First-principles data

Crystal & Method & Work of separation [J m-2] & Minimum interfacial distance [Å] & Contact potential [eV] \\
\hline
I4/mmm In(101) on Cmcm Nb2B3(010), fit 4 & r²SCAN+rVV10 & 3.07 & 2.82 & -0.154 \\